GeSi6C [R3m], +0.8% uniaxial strain along [1-100] by PET-OMat-S (machine-learned potential) (remark: without LO-TO splitting) → highest Γ-point phonon frequency 730 cm⁻¹